DFT results

When Si on C's site near the interface of nitrided SiO2 on the polar faces of 4H-SiC (0.4 Å into the 4H-SiC from interface 2, the C face, (000-1), of 4H-SiC against nitrided SiO2, at a site bonded to 1 O + 3 Si) is calculated with HSE06 (remark: one site in one model; a charge may be bound only by the small cell; this method missed its lab check), the Hubbard U of the defect level, U_eff, with q = 0 as the middle charge state is 3.52 eV and the Hubbard U of the defect level, U_eff, with q = -1 as the middle charge state is 0.33 eV.